Within DFT-PBEsol, V2AgO6 (space group P-1) is found to have a formation energy of -1.9 eV per atom.
Within PET-MAD-S 1.6 (machine-learned potential), YScIn2N4 (space group I-4m2) is found to have a formation energy of -1.0 eV per atom.
Hf3TaSe8 (space group P-3m1) was studied in MS-B86bl (remark: doubtful: it includes the strain energy of another functional's geometry), where its formation energy equals -1.1 eV per atom.
Within DFT-PBEsol, SnSb3 (space group R-3m) is found to have a formation energy of 0.0 eV per atom.
Within AM05, Al2SeS (space group P2/m) is found to have a formation energy of -0.6 eV per atom.
NbW2S3Te2Se (space group Cm) was studied in MACE-MPA-0 (machine-learned potential) (remark: doubtful: it includes the strain energy of another functional's geometry), where its formation energy equals -0.6 eV per atom.
Within DFT-HSE06, Ba2CaB2Se6 (space group C2/m) is found to have a formation energy of -1.3 eV per atom.
Within DFT-r2SCAN, TaV3Ge8 (space group Immm) is found to have a formation energy of -0.1 eV per atom.
Within DFT-r2SCAN, Nb2WReTe8 (space group Pmm2) (remark: doubtful: it includes the strain energy of another functional's geometry) is found to have a formation energy of -0.2 eV per atom.
Fe4C2AsSe (space group P-6m2) was studied in MACE-MPA-0 (machine-learned potential), where its formation energy equals 0.1 eV per atom.
Within DFT-HSE06, SnGePb10 (space group P3m1) (remark: doubtful: it includes the strain energy of another functional's geometry) is found to have a formation energy of 0.2 eV per atom.
Within DFT-PBEsol, ScMn6Al2Ge4 (space group P-6m2) (ferromagnetic order) is found to have a formation energy of -0.3 eV per atom.
Within DFT (LDA), H4GeNBr3 (space group R3) (remark: doubtful: it relaxed to a cell whose proportions differ from the given one's by over 8%) is found to have a formation energy of -0.8 eV per atom.
Within DFT-PBEsol, Li2CaMgI6 (space group R3) is found to have a formation energy of -1.4 eV per atom.
Within AM05, Ni2Au (space group P-3m1) (remark: doubtful: it includes the strain energy of another functional's geometry) is found to have a formation energy of 0.2 eV per atom.
Within DFT-HSE06, Sn4Pb2STe5 (space group P3m1) (remark: doubtful: it includes the strain energy of another functional's geometry) is found to have a formation energy of -0.3 eV per atom.